formula	symmetry	case	method	result
YSc₂S₃(112̄0) slab	P3̄m1	d_slab = 3.7 Å	LDA	work function 3.18 eV
BaNiAuP	P4/nmm	(101) surface, 11.0 Å film	PBEsol	density of states within about 0.2 eV of the Fermi level 0.547 states/eV per atom